DFT (PBEsol) run on Bi2 O6 S1 [C2/c, No. 15] (remark: without LO-TO splitting) finished: highest zone-center phonon = 1096 cm⁻¹
DFT (PBEsol) run on Al5 Ni1 [P-3m1, No. 164] (remark: without LO-TO splitting) finished: highest zone-center phonon = 343 cm⁻¹
DFT (PBEsol) run on Fe2 Ni5 [R-3m, No. 166] (remark: without LO-TO splitting) finished: highest zone-center phonon = 306 cm⁻¹
MACE-MPA-0 (machine-learned potential) run on Cl5 Cs2 Mo1 O1 [I4mm, No. 107] (remark: without LO-TO splitting) finished: highest zone-center phonon = 885 cm⁻¹
PET-MAD-S 1.6 (machine-learned potential) run on Mo5 W2 [I4/mmm, No. 139] (remark: without LO-TO splitting) finished: highest zone-center phonon = 236 cm⁻¹
MACE-MPA-0 (machine-learned potential) run on SrAg2SeTe [P3m1] (remark: without LO-TO splitting) finished: highest zone-center phonon = 136 cm⁻¹
DFT (PBEsol) run on PtAu5Cu6 [Immm] (remark: without LO-TO splitting) finished: highest zone-center phonon = 211 cm⁻¹
MACE-MPA-0 (machine-learned potential) run on Co3 Cu1 Nb2 [Ama2, No. 40] (remark: without LO-TO splitting) finished: highest zone-center phonon = 327 cm⁻¹
PET-OMat-S (machine-learned potential) run on RhCo4Al5 [P4/mmm] (remark: without LO-TO splitting) finished: highest zone-center phonon = 393 cm⁻¹
DFT (PBEsol) run on CaLaZnIn [F-43m] (remark: without LO-TO splitting) finished: highest zone-center phonon = 166 cm⁻¹
PET-MAD-S 1.6 (machine-learned potential) run on PtPdZn4 [C2/m] (remark: without LO-TO splitting) finished: highest zone-center phonon = 207 cm⁻¹
DFT (PBEsol) run on Ag4 Ba1 Pd2 [I4/mmm, No. 139] (remark: without LO-TO splitting) finished: highest zone-center phonon = 190 cm⁻¹